{"compound": "oxygen vacancy with 2 incorporated fluorine atoms near the interface of amorphous SiO2 on amorphous InGaZnO4", "system": "0.3 Å from interface 1 on the amorphous SiO2 side", "method": "HSE06", "remark": "one site in one model; a nearby site is lower; a lower state of another sort isn't counted; not checked against measurements", "E_B (positive = exothermic binding) from 2 atomic F, same charge +2 on both sides of the reaction [eV]": 5.02, "energy required to remove 2 F as free atoms, with E_F at the VBM of amorphous InGaZnO4 [eV]": 5.02, "E_b relative to 2 free F atoms (positive if bound), E_F at midgap of a-InGaZnO4 [eV]": 6.84, "binding energy of 2 F relative to free atoms (positive = bound), with the Fermi level at the conduction band minimum of amorphous InGaZnO4 [eV]": 9.47}